Computed values

Within r²SCAN, neutral antisite Y on the Pt sublattice (next to 8 Pt and 4 Y) in YCrPt6 in P4/mmm (32 atoms/cell) is found to have a mean outward shift of the defect site's first shell of neighbours of 0.038 Å and a largest shift of a host atom of 0.151 Å.

A (110) slab of Zr2RuZn in P4/mmm (film thickness 11.5 Å) was studied in r2SCAN+D3(BJ)-ATM, where its surface energy equals 1.99 J/m².

Ta substituting for Ti (14-fold site) in Ti5MoBi2 in I4/mmm (1 in 20) was studied in HISS, where its density of states within about 0.4 eV of the Fermi level equals 0.512 states/eV per atom.

Substitutional As on the Si site in MoIrSi in Pnma (1/8 substitution) was studied in OFR2, where its density of states within about 0.4 eV of the Fermi level equals 0.691 states/eV per atom.

Within vdW-DF3-opt1, ordered Mg0.5Cd0.5Se in P-4m2 is found to have a hole mass (harmonic mean over directions) of 0.334 m_e.

Within r2SCAN+rVV10, Pd substituting for Te in alpha-TeO2 in P41212 (1 in 8) (remark: doubtful: it includes the strain energy of another functional's geometry) is found to have a substitution energy of 3.46 eV.

A (101) slab of Ba3Ni2O6 in I4/mmm (film thickness 7.6 Å) was studied in r²SCAN, where its mean distance to the nearest neighbour equals 2.119 Å, its distance between the film's outermost nuclei equals 7.175 Å and its shortest distance between two atoms equals 1.803 Å.

A (10-10) slab of Ti7Ni3 in P63mc (film thickness 13.5 Å) was studied in BLYP (remark: doubtful: it includes the strain energy of another functional's geometry), where its surface energy equals 1.63 J/m².

Within LDA, CsH2I in Pmmn is found to have an electron effective mass of 1.02 electron masses.

Fr8Pd4SbAs3 in Imm2 was studied in GGA-PBEsol, where its computed band gap equals 0.00 eV.

A sheet of PtOF2 in Pca21 (2 layers) was studied in LDA, where its electron affinity equals 8.65 eV.

CaRu2SiP in Fmm2 was studied in GGA-PBEsol, where its density of states within about 0.4 eV of the Fermi level equals 0.456 states/eV per atom.

A neutral missing Sb atom (site 4 of 6) in InAl5Sb6 in P3m1 (48-atom supercell, elemental reference states) was studied in r2SCAN+rVV10, where its formation energy equals 3.74 eV.

Within HSEsol, a (010) slab of TlSbO4 in Cmmm (film thickness 10.8 Å) is found to have an electron affinity of 6.98 eV.

A (110) slab of Ca2Ni3O8 in C2/m (film thickness 10.0 Å) was studied in HSE, where its electron affinity equals 4.45 eV.

Within PBEsol+D3, substitutional Sb on the Te site (next to 3 Cd and 1 Mg) in MgCd3S3Te in Cm (1/4 substitution) (remark: doubtful) is found to have a net spin moment of the cell of 0.135 μB and a largest spin moment on one atom of 0.060 μB.

Within GGA-PBEsol, Ga3NPSb in Imm2 is found to have a volume of 19.1 Å³ per atom.

Within r²SCAN, a (100) slab of TaVGe in P4/nmm (film thickness 7.1 Å) is found to have a surface energy of 2.55 J/m².

Within HSEsol+SOC, the (010) surface of BaHOBr in Pnma (4.3 Å film) is found to have a computed band gap of 5.35 eV.

Within SevenNet-l3i5 (machine-learned potential), a (10-10) slab of cesium dibromoiodide in R-3m (film thickness 11.1 Å) is found to have a surface energy of 0.03 J/m².

Within HSE, substitutional Mg on the Nb site in niobium gallium carbide MAX phase (1/16 substitution) is found to have a density of states within about 0.4 eV of the Fermi level of 0.298 states/eV per atom.

Ca2NiWO6 in P21/c was studied in HSE, where its shortest distance between two atoms equals 1.908 Å.

Neutral antisite Ta on the Al sublattice (next to 5 Al, 8 Fe and 1 Ta) in TaFe4Al3 in P4/mmm (32 atoms/cell) was studied in r²SCAN (remark: doubtful), where its largest spin moment on one atom equals 2.069 μB.

Sc substituting for Ca (site 1 of 2) in two-layer pseudowollastonite (CaSiO3) in C2/c (1 in 6) was studied in GGA-PBEsol (remark: doubtful: the moment doesn't fit the electron count, so bands are partly filled on this k-mesh), where its net spin moment of the cell equals 0.882 μB and its largest spin moment on one atom equals 0.436 μB.